First-principles data

Within HSE06 ΔSCF, an Al atom (bonded to 4 O at 1.73 to 1.96 Å; 2.2 Å from the defect's centre; 1.7 Å into the amorphous Al2O3 from the interface) at an O vacancy (charge +2; 3.3 Å into the amorphous Al2O3 from the interface) in a stack of Al2O3/cation-terminated In0.5Ga0.5As(001) (remark: atoms' shifts narrowly missed their lab check; one small model of the interface; the alloy is an ordered stand-in; the frozen core made Al's shifts 12% off in test molecules) is found to have a change in the same atom's Al 2p binding energy on introducing the defect of 0.99 eV.

An Al atom (bonded to 3 O at 1.79 to 1.93 Å and 2 W at 2.62 to 2.73 Å; 2.1 Å into the amorphous Al2O3 from the electrode's outer plane) in a stack of a-Al2O3 between two W(110) contacts (6.2 extra O/nm²) was studied in r2SCAN ΔSCF (remark: atoms' shifts narrowly missed their lab check; one small model of the interface; the stack has a lower, rebuilt form; the shift's zero is unsure by a few tenths of an eV; the frozen core made Al's shifts 12% off in test molecules), where its Al 2p binding energy shift relative to the average in amorphous Al2O3 at 3 to 5.5 Å from the metal equals -1.62 eV.

Al on Zn's site next to Li on Zn's site in wurtzite ZnO (P63mc) (charge 0, atom: Al with 4 O at 1.76 to 1.80 Å, part of the defect) was studied in PBEsol ΔSCF on r2SCAN geometries (remark: such values missed their lab check, which had only other elements), where its Al 2p BE shift referenced to the aluminum-on-zinc defect with charge +1 equals -0.51 eV.

Within HSE06 ΔSCF, an Al atom (bonded to 4 O at 1.77 to 1.86 Å; 0.9 Å into the amorphous Al2O3 from the interface) in a stack of amorphous HfO2 on amorphous Al2O3 (remark: atoms' shifts narrowly missed their lab check; one small model of the interface; the frozen core made Al's shifts 12% off in test molecules) is found to have a ΔBE(Al 2p) vs. the amorphous Al2O3 interior mean of 0.16 eV.

Within HSE06 ΔSCF, an Al atom (bonded to 4 N at 1.86 to 1.91 Å; 3.8 Å from the defect's centre; 1.6 Å into the Al0.25Ga0.75N from the interface at the Ga face (0001) of GaN) at interstitial H (charge -1; 2.3 Å into the Al0.25Ga0.75N from the interface at the Ga face (0001) of GaN) in a stack of coherently strained Al0.25Ga0.75N on GaN(0001) (remark: atoms' shifts narrowly missed their lab check; one small model of the interface; the alloy is an ordered stand-in; the frozen core made Al's shifts 12% off in test molecules) is found to have a change in the same atom's Al 2p binding energy on introducing the defect of -0.53 eV.

The point defect Al_i in w-aluminium nitride (charge +1, atom: Al with 3 N at 1.82 to 1.91 Å and 6 Al at 2.36 to 2.49 Å, part of the defect) was studied in HSE06 ΔSCF on r2SCAN geometries (remark: such values missed their lab check, which had only other elements), where its change in aluminum 2p binding energy from its perfect-crystal value equals -0.61 eV.

Within HSE06 ΔSCF on r2SCAN geometries, interstitial H in alpha-Al2O3 (R-3c) (charge +1, atom: Al with 6 O at 1.77 to 2.18 Å, 2.0 Å from the defect) (remark: such values missed their lab check, which had only other elements) is found to have a change in aluminum 2p binding energy from its perfect-crystal value of 0.71 eV.

Within PBEsol ΔSCF on HSE06 geometries, an Al atom (bonded to 5 O at 1.79 to 2.04 Å; 1.7 Å from the defect's centre; 2.0 Å into the amorphous Al2O3 from the interface) at an O vacancy (charge +2; 0.3 Å into the amorphous Al2O3 from the interface) in a stack of a-ZrO2/a-Al2O3 stack (remark: atoms' shifts narrowly missed their lab check; one small model of the interface; includes a wider rearrangement of the stack; atoms move off their sites; the defect has rebonded away from its first site; the frozen core made Al's shifts 12% off in test molecules; not converged with the cell's size) is found to have an Al 2p core-level shift with respect to the mean binding energy in the interior of a-Al2O3 without the defect of 0.42 eV and an aluminum 2p chemical shift excluding final-state screening, referred to the average photoemission line inside the amorphous Al2O3 film without the defect of 0.60 eV.

An Al atom (bonded to 4 O at 1.76 to 1.87 Å; bonded to the added O; 3.2 Å into the amorphous Al2O3 from the electrode's outer plane) at interstitial O (2.1 Å into the amorphous Al2O3 from the electrode's outer plane) in a stack of amorphous Al2O3 between TiN(001) electrodes with 5.2 more O per nm² was studied in r2SCAN ΔSCF (remark: atoms' shifts narrowly missed their lab check; one small model of the interface; the stack has a lower, rebuilt form; includes a wider rearrangement of the stack; atoms move off their sites; the shift's zero is unsure by a few tenths of an eV; the frozen core made Al's shifts 12% off in test molecules), where its ΔE_B(Al 2p) relative to the mean E_B 3 to 5.5 Å from the metal in amorphous Al2O3 without the defect equals 0.24 eV.

Within HSE06 ΔSCF, an Al atom (bonded to 5 O at 1.74 to 2.09 Å; 5.4 Å into the amorphous Al2O3 from the interface) in a stack of amorphous Al2O3 on amorphous InGaZn4O7 (remark: atoms' shifts narrowly missed their lab check; one small model of the interface; the frozen core made Al's shifts 12% off in test molecules) is found to have a ΔBE(Al 2p) vs. the amorphous Al2O3 interior mean of 0.02 eV.

An Al atom (bonded to 6 O at 1.79 to 2.15 Å; 0.7 Å into the amorphous Al2O3 from the interface) in a stack of amorphous Al2O3 with an orthorhombic Hf0.5Zr0.5O2(100) overlayer was studied in r2SCAN ΔSCF on HSE06 geometries (remark: atoms' shifts narrowly missed their lab check; one small model of the interface; the alloy is an ordered stand-in; the frozen core made Al's shifts 12% off in test molecules), where its ΔBE(Al 2p) vs. the amorphous Al2O3 interior mean equals -0.57 eV.

Within HSE06 ΔSCF, an Al atom (bonded to 4 O at 1.79 to 1.99 Å and 1 N at 1.99 Å; 1.0 Å into the amorphous Al2SiO5 from the interface at the N face (000-1) of GaN) in a stack of GaN(0001) with an overlayer of Al2SiO5 (remark: atoms' shifts narrowly missed their lab check; one small model of the interface; the frozen core made Al's shifts 12% off in test molecules) is found to have a ΔBE(Al 2p) vs. the amorphous Al2SiO5 interior mean of -0.88 eV.

Within PBEsol ΔSCF on HSE06 geometries, an Al atom (bonded to 5 O at 1.81 to 1.99 Å; 4.9 Å into the amorphous Al2O3 from the interface) in a stack of a-Al2O3/a-In3GaZn2O8 stack (remark: atoms' shifts narrowly missed their lab check; one small model of the interface; the frozen core made Al's shifts 12% off in test molecules) is found to have a ΔBE(Al 2p) vs. the amorphous Al2O3 interior mean of 0.34 eV, an initial-state contribution to the Al 2p core-level shift relative to the mean line inside the amorphous Al2O3 of 0.30 eV and an Al 2p final-state shift vs. the mean BE inside the a-Al2O3 layer of 0.04 eV.

Within PBEsol ΔSCF on r2SCAN geometries, the Al_Hf-F_i complex in baddeleyite-type hafnium(IV) oxide (charge -2, on the O site with 3 Hf at 2.04 to 2.14 Å, atom: Al with 5 O at 1.83 to 2.13 Å, part of the defect) (remark: such values missed their lab check, which had only other elements) is found to have an Al 2p BE shift referenced to the aluminum-on-hafnium defect with charge -1 of -0.15 eV.

The point defect Sn_Al in rhombohedral perovskite lanthanum aluminium oxide (charge +1, atom: Al with 6 O at 1.90 to 1.91 Å, 5.4 Å from the defect) was studied in r2SCAN ΔSCF (remark: such values missed their lab check, which had only other elements), where its change in aluminum 2p binding energy from its perfect-crystal value equals 0.10 eV, its initial-state Al 2p binding-energy shift with respect to the pristine crystal equals 0.09 eV and its core-hole screening component of the aluminum 2p XPS chemical shift vs. the defect-free crystal equals 0.01 eV.

Within r2SCAN ΔSCF on HSE06 geometries, an Al atom (bonded to 1 H at 1.62 Å and 3 O at 1.71 to 1.81 Å; bonded to the added H; at the interface) at interstitial H (charge -1; 0.3 Å into the amorphous SiO2 from the interface) in a stack of amorphous Al2O3 on amorphous SiO2 (remark: atoms' shifts narrowly missed their lab check; one small model of the interface; includes a wider rearrangement of the stack; atoms move off their sites; the frozen core made Al's shifts 12% off in test molecules) is found to have an Al 2p core-level shift with respect to the mean binding energy in the interior of a-Al2O3 without the defect of -1.01 eV.